Crystal & Space group & Functional & Volume [Å³/atom] \\
\hline
HfSe & P6$_3$/mmc & HSE06 hybrid DFT & 19.1 \\